First-principles data

We ran DFT-r2SCAN on Ga2Pt4Nb3 in C2/m, No. 12 and found that its electrons per atom (filled shells, Nb 4d) is 4.2, its band centre from the Fermi level (filled shells, Nb 4d) is -2.94 eV, its electrons per atom (filled shells, Pt 5d) is 8.9, its band centre from the Fermi level (filled shells, Pt 5d) is -4.22 eV, its electrons per atom (filled shells, Ga 4s) is 1.1 and its band centre from the Fermi level (filled shells, Ga 4s) is -8.04 eV.